Calculated properties

Q: What does optB88-vdW on rev-vdW-DF2 geometries give for an ordered monolayer of the carboxylic acid C13H23F3O2 (R-COOH → RCOO* + ½ H2, R = 12,12,12-trifluorododecyl) on bare Mo(110) (4.09 molecules per nm², 2 per cell) (remark: not checked against measurements; noisy by about 0.05 eV)?
A: The substrate work function before coating is 4.85 eV.